First-principles data

hydroxylated w-ZnO(0001) with a bridging OH coverage of 5.6 nm⁻², surface Zn atom (bonded to H and 3 O; 1.0 Å below the adsorbate-free surface's top heavy atom) beside reacted SiHMe3 (split into C3H9Si (on O) and H (on Zn)), adsorbate coverage of 0.92 per nm² | r²SCAN ΔSCF on r²SCAN+rVV10 geometries (remark: its lab check passed, but had no case like this; the slab has an unscreened polarization field; the slab's own field lowers the top's lines by roughly 0.2 eV against the substrate's; other products may be lower) | Zn 2p3/2 core-level shift with respect to the substrate line: -0.08 eV | initial-state contribution to the Zn 2p3/2 core-level shift relative to the substrate peak: 0.16 eV